First-principles data

vdW-DF2 gives PtNiCu in No. 156 a volume of 14 Å^3/atom.
DFT-PBE predicts that Lu4O3S3 in No. 8 has a volume of 21 Å^3/atom.
DFT-PBEsol gives ScAl3O6 in No. 146 a volume of 9 Å^3/atom.
MACE-MPA-0 (machine-learned potential) predicts that Cd2SeTe in No. 123 has a volume of 26 Å^3/atom.
PW91 predicts that CuPt-ordered In2PAs in No. 160 (+3% (0001) biaxial strain) has a volume of 30 Å^3/atom.
DFT-r2SCAN gives InNO4 in No. 152 a volume of 10 Å^3/atom.
PBE+D3(BJ) gives ZrPtS4 in No. 10 (uniaxially strained by -1.5% along [010]) a volume of 20 Å^3/atom.
DFT (LDA) predicts that Sn5C3Ge2 in No. 160 has a volume of 20 Å^3/atom.